DFT results

When the (001) surface of monoclinic Ga$_2$N$_7$Sc$_5$ (C2/m, #12) (13.7 Å slab) is calculated with r2SCAN+SOC, the electron affinity is 2.28 eV.
We ran rVV10 on a free-standing 2D crystal of monoclinic GeI$_4$Pb (C2/m, #12) (1L) and found that its electron affinity is 4.07 eV.